DFT results

[DFT-PBEsol] Ti2Sn2TeS3Se4, sheet (remark: doubtful: it includes the strain energy of another functional's geometry): energy of mixing from TiSnS2Se2 and TiSnTe2Se2 as such sheets = 0.061 meV/atom